Computed values

* ordered Zr0.5Ti0.5S2 in Imma, #74: r²SCAN density 3.396 g cm⁻³, ⟨d_NN⟩ 2.465 Å, a-axis lattice constant 7.004 Å, b-axis lattice constant 7.365 Å, cell length c 10.14 Å, average distance between Ti and its 6 nearest neighbours 2.446 Å
* InB5Sb6 in P3m1: r²SCAN density 5.917 g cm⁻³, ⟨d_NN⟩ 2.318 Å, a-axis lattice constant 3.640 Å, cell length c 22.00 Å, B-site bond length averaged over the 4 nearest neighbours 2.256 Å